Crystal & Space group & Theory & Result \\
\hline
Zn$_4$B$_6$O$_{12}$Se & I-43m & r2SCAN meta-GGA & elastic constant C$_{11}$ 293 GPa; elastic constant C$_{12}$ 140 GPa; elastic constant C$_{44}$ 98.5 GPa \\
CuAl5Se8 & C2 & r2SCAN meta-GGA & elastic constant C$_{44}$ 37.6 GPa; elastic constant C$_{55}$ 17.0 GPa; elastic constant C$_{66}$ 38.0 GPa; elastic constant C$_{15}$ 0.4 GPa; elastic constant C$_{25}$ 0.0 GPa; elastic constant C$_{35}$ -0.2 GPa \\